r²SCAN with spin–orbit coupling gives orthorhombic K2SiP2 (Ibam, #72) a magnitude of the valence-band spin splitting of 0.00 meV, a spin-splitting coefficient α_VB of 0.00 eV Å, a CB spin splitting of 0.00 meV and a spin-splitting coefficient α_CB of 0.00 eV Å.

r²SCAN with spin–orbit coupling predicts that monoclinic PHF4 (P21/c, #14) has a magnitude of the valence-band spin splitting of 0.00 meV, a spin-splitting coefficient α_VB of 0.00 eV Å, a CB spin splitting of 0.00 meV and a spin-splitting coefficient α_CB of 0.00 eV Å.

r²SCAN with spin–orbit coupling predicts that orthorhombic TaClF8 (Pcca, #54) has a magnitude of the valence-band spin splitting of 0.00 meV, a spin-splitting coefficient α_VB of 0.00 eV Å, a CB spin splitting of 0.00 meV and a spin-splitting coefficient α_CB of 0.00 eV Å.

r²SCAN with spin–orbit coupling gives monoclinic CuAlGe2S6 (C2/c, #15) a magnitude of the valence-band spin splitting of 0.00 meV, a spin-splitting coefficient α_VB of 0.00 eV Å, a CB spin splitting of 0.00 meV and a spin-splitting coefficient α_CB of 0.00 eV Å.